Calculated properties

* NbFePtPd [I-4m2]: PET-OMat-S (machine-learned potential) B0 184 GPa
* triclinic F2La2O6SeTe [P1]: DFT-PBEsol B0 28 GPa
* hexagonal Au2BaCu3 [P6/mmm]: PET-OMat-S (machine-learned potential) B0 79 GPa
* YAgSn [F-43m]: PET-OMat-S (machine-learned potential) B0 68 GPa
* orthorhombic CNbV2 [Cmcm]: SevenNet-l3i5 (machine-learned potential) B0 246 GPa
* tetragonal BaGa3Ru [I4mm]: DFT-PBEsol B0 52 GPa
* tetragonal LaMgY [I4mm]: DFT-PBEsol B0 37 GPa
* VTl2F4 [I4/mmm]: DFT-PBEsol B0 47 GPa
* orthorhombic As4BaCo2Rh2Sr [C222]: DFT-PBEsol B0 85 GPa
* wolframite-type ScNbO4 [P2/c]: DFT-PBEsol B0 174 GPa
* orthorhombic AlGa2In2N5 [Imm2]: PET-OMAD-S+D3(BJ) (machine-learned potential) B0 166 GPa
* hexagonal MgPt2Zn3 [P6/mmm]: DFT-HSE06 B0 121 GPa
* orthorhombic GeHfO8Sn2 [Cmmm]: PET-OMAD-S (machine-learned potential) B0 202 GPa
* rhombohedral HfOSTi [R3m]: DFT-PBEsol B0 186 GPa
* tetragonal Ta4TiW [P4/mmm]: PET-MAD-S 1.6 (machine-learned potential) B0 144 GPa
* Hg2Zn3S3Se2 [R3m]: PET-OMat-S (machine-learned potential) B0 54 GPa